Computed values

Formula  Symmetry  System  Theory  Remark  Result
Al2O7Si2  C2/c, #15  holes  r2SCAN with spin–orbit coupling  -  maximum power factor per unit relaxation time (PF/τ) at 300 K 9.8 ×10¹⁰ W/(m K² s); maximum power factor per unit relaxation time (PF/τ) at 600 K 16 ×10¹⁰ W/(m K² s); maximum power factor per unit relaxation time (PF/τ) at 900 K 17 ×10¹⁰ W/(m K² s)
CaCrO4  I4_1/amd, #141  holes  HSE06 with spin–orbit coupling  -  Seebeck coefficient S at T = 600 K and doping concentration 1e+18 cm⁻³ 826 μV/K; Seebeck coefficient S at T = 600 K and doping concentration 1e+19 cm⁻³ 627 μV/K; Seebeck coefficient S at T = 600 K and doping concentration 1e+20 cm⁻³ 430 μV/K; Seebeck coefficient S at T = 600 K and doping concentration 1e+21 cm⁻³ 242 μV/K
MgO3Si post-perovskite  Cmcm, #63  holes  HSE06 with spin–orbit coupling  -  maximum power factor per unit relaxation time (PF/τ) at 300 K 33 ×10¹⁰ W/(m K² s); maximum power factor per unit relaxation time (PF/τ) at 600 K 77 ×10¹⁰ W/(m K² s); maximum power factor per unit relaxation time (PF/τ) at 900 K 99 ×10¹⁰ W/(m K² s)
INZn2  Pnma, #62  holes  HSE06 with spin–orbit coupling  -  Seebeck coefficient S at T = 300 K and doping concentration 1e+18 cm⁻³ 619 μV/K; Seebeck coefficient S at T = 300 K and doping concentration 1e+19 cm⁻³ 422 μV/K; Seebeck coefficient S at T = 300 K and doping concentration 1e+20 cm⁻³ 241 μV/K; Seebeck coefficient S at T = 300 K and doping concentration 1e+21 cm⁻³ 119 μV/K
HfO4V  C2/m, #12  -  r2SCAN+U and HSE06  -  frequency of the most intense IR-active phonon 410 1/cm; highest infrared intensity among the vibrational modes 1656 km/mol; infrared intensity sum 7786 km/mol; maximum polar LO phonon wavenumber 1029 1/cm
AuKSe2  P4/mbm, #127  -  r2SCAN+rVV10  -  first-neighbor distance r(Au–Se) 2.49 Å; first-neighbor distance r(K–Se) 3.43 Å
CsH3Mg  R-3m, #166  holes  r2SCAN with spin–orbit coupling  -  Seebeck coefficient S at T = 600 K and doping concentration 1e+18 cm⁻³ 731 μV/K; Seebeck coefficient S at T = 600 K and doping concentration 1e+19 cm⁻³ 532 μV/K; Seebeck coefficient S at T = 600 K and doping concentration 1e+20 cm⁻³ 335 μV/K; Seebeck coefficient S at T = 600 K and doping concentration 1e+21 cm⁻³ 147 μV/K
Sr3Gd4O9  R3  -  DFT (r2SCAN)  without LO-TO splitting  maximum zone-center phonon frequency (no LO-TO splitting) 640 1/cm
D019 GaTi3  -  2p core orbital of gallium, reference: gallium, in space group 64  DFT (r2SCAN)  -  binding energy below the Fermi energy 1115.52 eV; shift in binding energy -0.88 eV; initial-state contribution to the core-level shift -0.85 eV; final-state relaxation component of ΔBE -0.03 eV
F2MnO8P2V  P-1, #2  at 600 K  r2SCAN+U  -  a-axis lattice thermal conductivity 3.9 W/m-K; κph ∥ b 3.6 W/m-K; LTC along the c-axis 3.6 W/m-K
Ag5Cl2PS4  Amm2, #38  holes  HSE06 with spin–orbit coupling  -  Seebeck coefficient S at T = 600 K and doping concentration 1e+18 cm⁻³ 724 μV/K; Seebeck coefficient S at T = 600 K and doping concentration 1e+19 cm⁻³ 525 μV/K; Seebeck coefficient S at T = 600 K and doping concentration 1e+20 cm⁻³ 328 μV/K; Seebeck coefficient S at T = 600 K and doping concentration 1e+21 cm⁻³ 146 μV/K
PtSiZr  Pnma, #62  -  HSE06 with spin–orbit coupling  -  intrinsic Saa(300 K) 24 μV/K; intrinsic Saa(600 K) 54 μV/K; intrinsic Saa(900 K) 50 μV/K; undoped thermopower at 300 K with ∇T along b -26 μV/K; undoped thermopower at 600 K with ∇T along b -36 μV/K; undoped thermopower at 900 K with ∇T along b -36 μV/K